Relaxed structures from a DFT study of Li on Ga's site at the threading screw (c-type) dislocation in GaN (P63mc)

They can include metastable forms and reference structures, such as a clean host or a free molecule. Learned potentials proposed many of the starting structures, and made any amorphous part.

The defect in the dipole's cell (Ga335LiN336, charge -1, net moment 1 μB), relaxed in r2SCAN:
672
Lattice="17.5781 -19.2567 2.5678 20.6375 19.2567 -2.5087 0 0 10.3674" pbc="T T T"
N 15.38 13.303 -1.414
N 16.968 10.536 -1.348
N 23.316 10.56 -1.299
N 24.896 13.327 -1.29
N 20.141 10.553 -1.246
N 18.544 13.317 -1.203
N 21.721 13.324 -1.167
N 20.11 16.088 -0.964
N 23.289 16.094 -0.997
Ga 13.752 8.702 -0.925
Ga 26.532 8.718 -0.871
Ga 15.347 11.459 -0.815
Ga 15.347 5.951 -0.66
Ga 24.939 5.979 -0.654
Ga 16.944 8.706 -0.688
Ga 23.337 8.724 -0.658
Ga 24.929 11.473 -0.727
Ga 20.139 8.718 -0.597
Ga 18.536 11.465 -0.628
Ga 21.733 11.471 -0.599
Ga 16.928 14.223 -0.596
Ga 18.546 5.965 -0.506
Ga 21.742 5.977 -0.502
Ga 20.123 14.219 -0.473
Ga 23.319 14.222 -0.513
N 4.249 3.24 -0.257
Ga 16.958 3.215 -0.324
Ga 20.152 3.226 -0.27
Ga 23.343 3.242 -0.328
Ga 18.504 16.971 -0.269
Ga 21.696 16.969 -0.237
Ga 12.197 0.463 0.021
Ga 15.386 0.469 -0.006
Ga 18.571 0.473 0.01
Ga 21.744 0.485 0.023
Ga 24.888 0.517 0.006
N 32.867 3.259 -0.033
N 7.494 3.23 0.055
N 9.261 0.389 0.233
Ga 2.629 2.289 0.223
Ga 5.825 2.287 0.349
Ga 23.387 -2.261 0.385
Ga 34.427 2.288 0.355
N 28.244 -3.175 0.469
Ga 13.826 -2.282 0.484
Li 31.378 2.098 0.492
N 9.052 5.949 0.498
N 31.225 5.971 0.495
Ga 26.566 -2.233 0.609
N 10.62 8.703 0.689
Ga 24.981 -5.016 0.778
N 8.947 -3.145 0.778
N 10.738 3.214 0.805
N 29.62 3.178 0.82
Ga 32.867 4.981 0.822
N 29.657 8.734 0.753
N 7.43 -5.926 0.924
Ga 12.243 -5.023 0.911
Ga 10.633 -2.244 0.939
Ga 9.049 2.385 0.87
Ga 7.392 5.032 0.868
N 12.222 5.944 0.968
N 28.069 5.966 0.962
N 13.794 8.697 1.031
Ga 10.65 -7.772 1.148
Ga 26.568 -7.783 1.073
N 31.372 -3.158 1.105
Ga 8.986 7.779 1.144
N 26.489 8.732 1.084
N 15.392 11.442 1.139
Ga 28.152 -4.998 1.172
N 24.901 11.496 1.228
N 5.811 -3.164 1.314
N 15.374 5.921 1.297
N 24.911 5.953 1.301
N 16.966 8.688 1.266
N 23.318 8.72 1.296
N 18.555 11.466 1.325
Ga 29.741 -7.786 1.432
Ga 9.062 -4.985 1.366
N 13.801 3.138 1.438
N 26.502 3.172 1.375
Ga 10.582 5.025 1.387
Ga 29.721 5.007 1.364
N 18.555 5.934 1.449
N 20.142 8.707 1.357
N 21.728 11.48 1.355
N 16.977 14.23 1.357
N 23.31 14.253 1.441
Ga 7.48 -7.773 1.506
N 34.507 -3.156 1.488
Ga 29.736 -2.187 1.507
N 21.735 5.947 1.453
Ga 12.164 7.788 1.53
N 20.139 14.239 1.48
N 16.975 3.167 1.633
N 23.34 3.183 1.63
Ga 28.119 7.798 1.566
Ga 13.758 10.539 1.634
Ga 31.327 -5.022 1.653
N 7.16 -0.371 1.662
N 28.228 0.365 1.719
N 20.158 3.18 1.686
Ga 26.525 10.564 1.725
N 18.55 17 1.684
N 21.713 17.004 1.717
Ga 5.875 -5.032 1.786
N 1.014 -0.406 1.841
N 4.159 -0.389 1.8
N 32.831 -0.327 1.817
Ga 26.543 5.051 1.848
Ga 15.348 7.784 1.834
Ga 15.369 13.263 1.818
Ga 7.394 -2.253 1.889
N 36.047 -0.398 1.894
Ga 28.16 2.303 1.877
Ga 13.753 5.029 1.866
Ga 24.937 7.808 1.863
Ga 16.951 10.53 1.882
Ga 23.335 10.559 1.93
Ga 24.928 13.318 1.937
N 29.521 -0.272 2.045
N 12.251 0.291 1.976
N 15.415 0.397 1.951
N 18.59 0.42 1.966
N 21.776 0.427 1.98
N 24.976 0.418 1.969
Ga 18.547 7.792 1.996
Ga 21.742 7.805 2.007
Ga 20.141 10.549 1.984
Ga 18.54 13.292 2.024
Ga 32.884 -2.254 2.104
Ga 12.231 2.221 2.053
Ga 16.953 5.043 2.098
Ga 23.346 5.059 2.099
Ga 21.732 13.304 2.062
N 18.614 -16.022 2.241
Ga 4.244 -2.279 2.183
N 2.614 2.353 2.18
Ga 20.151 5.052 2.169
Ga 23.318 16.059 2.229
N 15.413 -16.031 2.292
N 17.018 -2.334 2.281
N 20.21 -2.323 2.265
N 23.413 -2.321 2.344
Ga 8.803 0.344 2.307
Ga 15.383 2.29 2.319
Ga 24.956 2.318 2.304
N 5.802 2.38 2.298
N 34.404 2.366 2.332
Ga 20.122 16.047 2.263
N 13.837 -2.358 2.436
Ga 18.569 2.302 2.401
Ga 21.76 2.311 2.405
N 17.001 -13.286 2.495
N 20.211 -13.284 2.505
N 18.615 -5.068 2.486
N 21.812 -5.061 2.533
N 13.794 -13.269 2.65
N 18.608 -10.546 2.603
N 17.012 -7.808 2.63
N 20.213 -7.805 2.615
N 15.419 -5.077 2.586
N 26.646 -2.339 2.589
Ga 2.591 0.463 2.58
Ga 5.711 0.474 2.58
Ga 34.447 0.466 2.646
Ga 37.636 0.458 2.648
Ga 31.277 0.632 2.551
N 23.424 -13.29 2.687
N 15.405 -10.543 2.683
N 21.815 -10.546 2.68
N 25.01 -5.051 2.734
Ga 17.008 -0.451 2.703
Ga 20.187 -0.443 2.708
Ga 23.378 -0.429 2.738
Ga 17.011 -16.973 2.788
N 13.812 -7.811 2.798
N 23.413 -7.801 2.751
Ga 13.846 -0.457 2.754
Ga 26.585 -0.424 2.755
N 8.963 2.271 2.825
N 31.071 2.511 2.75
N 7.421 5.06 2.822
N 32.832 5.104 2.797
N 25.016 -10.552 2.911
N 12.198 -10.531 2.915
N 12.232 -5.087 2.864
N 10.679 -2.42 2.899
N 26.602 -7.8 3.028
Ga 18.618 -3.199 2.98
Ga 21.806 -3.188 3.016
Ga 4.195 3.212 2.969
Ga 15.406 -14.23 3.109
Ga 18.601 -14.222 3.051
Ga 21.79 -14.22 3.141
N 10.609 -7.767 3.105
N 28.203 -5.064 3.13
Ga 15.445 -3.208 3.069
Ga 10.715 -0.533 3.107
N 9.031 7.766 3.102
Ga 17.012 -11.473 3.232
Ga 20.199 -11.466 3.235
Ga 17.029 -5.959 3.205
Ga 20.21 -5.95 3.181
Ga 25.006 -3.165 3.185
Ga 32.808 3.228 3.192
Ga 15.431 -8.718 3.342
Ga 18.613 -8.712 3.254
Ga 21.797 -8.707 3.319
Ga 23.393 -5.941 3.307
N 9.01 -4.989 3.327
Ga 7.374 3.179 3.267
N 10.627 4.971 3.349
N 29.612 5.065 3.326
Ga 13.827 -11.47 3.386
Ga 23.383 -11.468 3.397
N 29.786 -7.799 3.389
Ga 13.853 -5.973 3.386
Ga 12.302 -3.239 3.366
Ga 24.975 -8.711 3.532
N 7.434 -7.753 3.464
N 29.93 -2.471 3.455
N 12.206 7.752 3.488
N 28.064 7.806 3.525
Ga 12.238 -8.706 3.575
Ga 26.56 -5.95 3.596
N 31.417 -5.085 3.603
N 13.793 10.527 3.59
Ga 10.653 -11.476 3.693
Ga 10.655 -5.933 3.731
N 5.845 -4.98 3.744
Ga 28.197 -3.228 3.689
Ga 8.978 5.925 3.722
Ga 31.279 5.955 3.718
N 26.487 10.568 3.681
N 7.428 -2.171 3.847
N 27.945 2.253 3.833
N 13.798 4.987 3.824
N 26.466 5.044 3.807
N 15.379 7.763 3.79
N 24.898 7.803 3.818
N 16.969 10.533 3.835
N 15.382 13.297 3.77
Ga 9.064 -8.697 3.912
Ga 28.152 -8.712 3.859
Ga 29.602 3.239 3.943
N 18.556 7.779 3.949
Ga 10.573 8.7 3.916
N 20.142 10.551 3.937
N 23.315 10.562 3.885
N 24.896 13.33 3.893
Ga 29.752 -5.963 4.014
Ga 9.078 -3.165 3.982
N 32.989 -2.252 4.05
N 12.243 2.179 3.998
Ga 10.565 3.139 3.998
N 21.728 7.795 3.96
Ga 29.703 8.723 3.978
N 18.55 13.309 3.978
N 21.723 13.323 4.017
N 4.254 -2.232 4.139
Ga 29.745 -0.675 4.101
N 16.969 5.013 4.053
N 20.143 5.028 4.122
N 23.309 5.04 4.053
Ga 7.477 -5.931 4.151
Ga 12.155 5.933 4.195
Ga 28.109 5.983 4.2
N 20.117 16.083 4.219
N 23.291 16.093 4.186
N 15.385 2.249 4.273
N 24.875 2.284 4.258
Ga 13.751 8.7 4.259
Ga 26.523 8.731 4.313
Ga 31.396 -3.295 4.358
N 18.561 2.267 4.356
N 21.73 2.277 4.36
Ga 15.348 11.455 4.369
Ga 5.893 -3.176 4.539
N 2.643 0.502 4.533
N 5.847 0.535 4.513
Ga 15.346 5.951 4.523
Ga 24.928 5.985 4.528
Ga 16.944 8.704 4.495
Ga 23.333 8.727 4.526
Ga 24.926 11.477 4.457
N 31.321 0.47 4.552
N 34.502 0.497 4.598
N 37.672 0.495 4.602
Ga 26.51 3.251 4.609
Ga 20.139 8.717 4.587
Ga 18.538 11.46 4.555
Ga 21.732 11.471 4.585
Ga 16.936 14.21 4.586
N 16.993 -16.912 4.747
Ga 34.519 -3.218 4.709
N 13.777 -0.505 4.71
N 16.979 -0.488 4.658
N 20.16 -0.48 4.662
N 23.317 -0.478 4.69
N 26.406 -0.484 4.715
Ga 13.744 3.201 4.66
Ga 18.545 5.964 4.677
Ga 21.738 5.978 4.682
Ga 20.126 14.215 4.711
Ga 23.32 14.223 4.67
N 18.601 -3.224 4.935
Ga 7.503 -0.403 4.9
Ga 28.012 0.523 4.932
N 4.247 3.24 4.927
Ga 16.956 3.215 4.86
Ga 20.147 3.226 4.914
Ga 23.329 3.243 4.858
Ga 18.512 16.96 4.917
Ga 21.699 16.967 4.946
N 18.6 -14.173 5.006
N 15.394 -3.229 5.026
N 21.805 -3.221 4.972
Ga 32.888 -0.477 5.007
Ga 4.252 -0.448 5.033
N 15.398 -14.174 5.067
N 21.799 -14.167 5.095
N 20.213 -5.963 5.136
N 25.015 -3.219 5.146
Ga 1.049 -0.458 5.069
Ga 36.076 -0.466 5.118
N 10.464 -0.403 5.087
N 17.005 -11.44 5.186
N 20.207 -11.438 5.188
N 18.61 -8.702 5.208
N 17.007 -5.964 5.159
Ga 12.197 0.463 5.204
Ga 15.386 0.469 5.178
Ga 18.571 0.472 5.194
Ga 21.743 0.484 5.206
Ga 24.887 0.513 5.188
N 7.493 3.229 5.239
N 32.805 3.226 5.17
N 13.803 -11.433 5.342
N 15.405 -8.7 5.297
N 21.815 -8.704 5.274
N 13.797 -5.959 5.343
N 23.419 -5.964 5.264
N 12.168 -3.203 5.33
N 23.41 -11.45 5.352
N 9.261 0.39 5.416
Ga 2.626 2.289 5.407
Ga 15.388 -16.056 5.513
Ga 18.588 -16.05 5.468
N 12.199 -8.695 5.532
N 25.015 -8.72 5.488
Ga 17.009 -2.282 5.51
Ga 20.197 -2.277 5.492
Ga 5.824 2.287 5.532
Ga 34.451 2.271 5.536
N 26.617 -5.963 5.554
N 28.239 -3.184 5.644
Ga 23.385 -2.263 5.569
Ga 17.002 -13.304 5.722
Ga 20.188 -13.297 5.733
N 10.604 -11.451 5.652
N 10.591 -5.931 5.691
Ga 18.612 -5.033 5.715
Ga 13.826 -2.281 5.668
N 9.051 5.948 5.681
N 31.221 5.968 5.679
Ga 18.604 -10.545 5.832
N 28.199 -8.729 5.817
Ga 20.204 -7.787 5.844
Ga 15.427 -5.036 5.816
Ga 21.799 -5.028 5.762
Ga 26.564 -2.237 5.792
Ga 31.265 2.257 5.845
Ga 13.82 -13.3 5.868
Ga 23.373 -13.303 5.912
Ga 15.421 -10.547 5.912
Ga 21.791 -10.544 5.908
N 9.019 -8.693 5.868
Ga 17.018 -7.79 5.86
N 29.579 3.208 5.884
N 10.619 8.7 5.872
N 29.657 8.732 5.935
Ga 13.833 -7.79 6.028
Ga 23.39 -7.786 5.98
N 29.793 -5.956 5.971
Ga 24.981 -5.017 5.961
N 8.947 -3.143 5.962
N 10.738 3.214 5.989
Ga 32.87 5.021 6.032
Ga 24.977 -10.555 6.138
Ga 12.237 -10.543 6.142
N 7.43 -5.923 6.108
Ga 12.244 -5.021 6.095
Ga 10.633 -2.243 6.123
Ga 9.048 2.385 6.053
Ga 7.391 5.031 6.052
N 12.222 5.943 6.152
N 28.076 5.96 6.159
N 13.794 8.694 6.215
Ga 10.65 -7.769 6.332
Ga 26.567 -7.786 6.255
N 31.386 -3.171 6.287
Ga 8.985 7.778 6.328
N 26.491 8.729 6.269
N 15.393 11.435 6.323
Ga 28.149 -5.006 6.355
N 16.967 8.685 6.45
N 24.903 11.495 6.412
Ga 9.063 -4.983 6.55
N 5.812 -3.163 6.498
N 15.374 5.92 6.481
N 24.912 5.951 6.484
N 20.143 8.704 6.541
N 23.319 8.719 6.48
N 18.558 11.459 6.509
N 21.729 11.479 6.539
N 16.985 14.211 6.54
Ga 29.741 -7.788 6.616
N 13.801 3.137 6.622
N 26.518 3.164 6.572
Ga 10.582 5.024 6.571
Ga 29.724 5.006 6.556
N 18.556 5.932 6.633
N 21.736 5.946 6.637
N 23.311 14.252 6.625
Ga 7.478 -7.769 6.69
N 34.528 -3.179 6.663
Ga 29.723 -2.22 6.675
Ga 12.164 7.787 6.714
N 20.141 14.236 6.664
Ga 31.329 -5.03 6.842
N 7.161 -0.371 6.846
N 16.975 3.166 6.817
N 23.341 3.183 6.815
Ga 28.121 7.798 6.755
Ga 13.757 10.537 6.818
N 28.238 0.375 6.903
N 20.158 3.179 6.871
Ga 26.526 10.563 6.91
N 18.55 16.993 6.871
N 21.714 17.002 6.901
Ga 5.875 -5.03 6.969
N 1.021 -0.408 7.024
N 4.162 -0.39 6.984
N 32.893 -0.388 6.967
Ga 13.753 5.028 7.05
Ga 26.541 5.049 7.034
Ga 15.349 7.783 7.018
Ga 24.937 7.806 7.048
Ga 15.371 13.256 7.001
Ga 7.394 -2.252 7.072
N 36.067 -0.411 7.077
N 15.414 0.396 7.134
N 18.59 0.42 7.15
Ga 28.177 2.313 7.096
Ga 16.953 10.527 7.066
Ga 23.337 10.558 7.114
Ga 24.929 13.317 7.121
N 29.519 -0.3 7.205
N 12.251 0.291 7.16
N 21.776 0.427 7.164
N 24.978 0.413 7.15
Ga 12.231 2.22 7.237
Ga 18.548 7.791 7.18
Ga 21.743 7.803 7.192
Ga 20.143 10.546 7.168
Ga 18.545 13.284 7.209
Ga 21.733 13.303 7.246
Ga 32.91 -2.293 7.285
Ga 16.953 5.043 7.282
Ga 23.347 5.059 7.284
N 18.609 -16.021 7.424
Ga 4.245 -2.278 7.367
N 20.209 -2.324 7.449
N 2.619 2.352 7.363
Ga 20.151 5.052 7.353
Ga 20.123 16.046 7.447
Ga 23.318 16.058 7.413
N 15.398 -16.021 7.469
N 17.017 -2.334 7.465
N 23.41 -2.322 7.528
Ga 8.804 0.344 7.49
Ga 15.383 2.29 7.503
Ga 24.956 2.313 7.486
N 34.453 2.346 7.491
N 5.804 2.38 7.482
N 13.837 -2.359 7.62
Ga 18.569 2.302 7.586
Ga 21.761 2.31 7.59
N 16.999 -13.286 7.678
N 20.21 -13.284 7.688
N 18.613 -5.068 7.67
N 21.811 -5.062 7.717
N 13.789 -13.285 7.828
N 18.607 -10.547 7.786
N 17.011 -7.81 7.814
N 20.212 -7.806 7.798
N 15.419 -5.077 7.77
N 26.641 -2.345 7.77
Ga 34.471 0.447 7.831
Ga 2.595 0.463 7.764
Ga 5.713 0.474 7.764
Ga 31.378 0.494 7.828
Ga 37.647 0.455 7.832
N 31.269 2.389 7.839
N 23.423 -13.291 7.87
N 15.403 -10.549 7.866
N 21.814 -10.547 7.863
N 23.412 -7.802 7.935
N 25.006 -5.054 7.917
Ga 13.846 -0.457 7.938
Ga 17.008 -0.451 7.887
Ga 20.187 -0.443 7.892
Ga 23.378 -0.43 7.922
Ga 26.587 -0.43 7.942
Ga 17.007 -16.97 7.969
N 13.812 -7.813 7.982
N 12.232 -5.088 8.047
N 8.964 2.271 8.009
N 7.421 5.06 8.006
N 32.848 5.095 7.973
N 25.014 -10.556 8.094
N 12.198 -10.535 8.1
N 10.679 -2.42 8.083
Ga 18.601 -14.221 8.235
N 26.597 -7.81 8.211
Ga 18.618 -3.199 8.164
Ga 21.805 -3.188 8.2
Ga 4.198 3.212 8.153
Ga 15.41 -14.227 8.3
Ga 21.789 -14.221 8.325
N 10.609 -7.769 8.289
N 28.188 -5.089 8.312
Ga 15.444 -3.209 8.253
Ga 10.715 -0.534 8.291
N 9.032 7.766 8.286
Ga 17.012 -11.473 8.416
Ga 20.198 -11.467 8.419
Ga 18.612 -8.713 8.438
Ga 17.028 -5.96 8.388
Ga 20.209 -5.951 8.365
Ga 25.001 -3.168 8.369
Ga 32.895 3.207 8.431
Ga 15.429 -8.721 8.526
Ga 21.796 -8.708 8.503
Ga 23.39 -5.943 8.491
N 9.01 -4.99 8.511
Ga 7.375 3.179 8.451
N 10.628 4.972 8.533
N 29.657 4.979 8.524
Ga 13.825 -11.473 8.571
Ga 23.381 -11.47 8.581
N 7.434 -7.754 8.648
N 29.785 -7.806 8.573
Ga 13.853 -5.974 8.57
Ga 12.302 -3.239 8.55
N 29.901 -2.554 8.595
Ga 24.972 -8.716 8.716
N 12.206 7.752 8.672
N 28.077 7.78 8.71
Ga 12.238 -8.707 8.759
Ga 26.55 -5.963 8.781
N 31.417 -5.101 8.79
N 13.792 10.529 8.774
Ga 10.651 -11.473 8.879
Ga 10.655 -5.934 8.915
N 5.845 -4.98 8.928
Ga 28.175 -3.258 8.872
Ga 8.978 5.926 8.906
Ga 31.298 5.937 8.907
N 26.491 10.559 8.866
Ga 28.15 -8.715 9.043
N 7.428 -2.171 9.031
N 13.798 4.987 9.008
N 26.476 5.033 8.986
N 15.379 7.764 8.974
N 24.903 7.797 9.002
Ga 9.065 -8.697 9.096
N 28.045 2.265 9.067
N 18.557 7.78 9.133
N 21.73 7.794 9.145
Ga 10.573 8.7 9.099
Ga 29.748 -5.97 9.196
Ga 9.078 -3.165 9.166
N 33.003 -2.308 9.226
Ga 29.712 -0.77 9.245
N 12.243 2.179 9.182
Ga 10.565 3.139 9.181
Ga 29.774 3.144 9.205
N 16.971 5.013 9.237
N 23.315 5.039 9.237
Ga 29.707 8.714 9.164
Ga 7.478 -5.931 9.335
N 4.254 -2.232 9.323
N 20.146 5.028 9.306
N 24.898 2.284 9.436
Ga 12.155 5.933 9.379
Ga 28.134 5.945 9.378
Ga 31.388 -3.302 9.533
N 15.386 2.249 9.457
N 18.565 2.268 9.54
N 21.739 2.278 9.544
Ga 5.893 -3.176 9.723
N 31.273 0.215 9.691
N 2.642 0.501 9.717
N 5.847 0.535 9.697
N 16.98 -0.488 9.841
N 20.161 -0.479 9.846
N 34.483 0.481 9.785
N 37.669 0.491 9.786
Ga 13.745 3.201 9.843
Ga 26.543 3.244 9.788
N 17.007 -16.915 9.926
Ga 34.526 -3.238 9.895
N 13.778 -0.506 9.894
N 23.318 -0.476 9.874
N 26.4 -0.481 9.9
N 18.602 -3.224 10.119
Ga 7.503 -0.404 10.084
Ga 28.04 0.478 10.117
N 18.603 -14.173 10.19
N 15.394 -3.229 10.209
N 21.807 -3.221 10.156
Ga 32.877 -0.521 10.198
Ga 4.252 -0.448 10.217
N 15.403 -14.178 10.255
N 21.8 -14.166 10.279
N 17.007 -5.964 10.343
N 20.213 -5.962 10.32
N 25.017 -3.218 10.33
Ga 1.047 -0.459 10.252
Ga 36.067 -0.465 10.3
N 10.464 -0.404 10.271
N 17.006 -11.44 10.37
N 20.208 -11.437 10.372
N 18.61 -8.701 10.392
N 23.419 -5.964 10.448
N 13.806 -11.436 10.524
N 23.41 -11.45 10.536
N 15.406 -8.7 10.48
N 21.815 -8.704 10.457
N 13.797 -5.96 10.527
N 12.168 -3.203 10.514
Ga 15.41 -16.063 10.703
Ga 18.596 -16.051 10.652
N 12.199 -8.699 10.716
N 25.015 -8.719 10.673
N 26.618 -5.961 10.741
Ga 17.009 -2.282 10.694
Ga 20.198 -2.276 10.676
N 10.607 -11.464 10.836
Ga 17.005 -13.304 10.908
Ga 20.19 -13.296 10.917
N 10.591 -5.933 10.874
Ga 18.612 -5.033 10.899
Ga 21.8 -5.027 10.946
Ga 18.605 -10.545 11.016
N 28.199 -8.729 11.001
Ga 17.018 -7.79 11.044
Ga 20.204 -7.787 11.028
Ga 15.427 -5.037 11
Ga 13.826 -13.301 11.065
Ga 23.374 -13.303 11.096
Ga 15.422 -10.546 11.097
Ga 21.791 -10.543 11.092
N 9.02 -8.701 11.052
Ga 13.832 -7.791 11.212
Ga 23.39 -7.785 11.164
N 29.792 -5.954 11.155
Ga 24.978 -10.554 11.323
Ga 12.238 -10.548 11.327
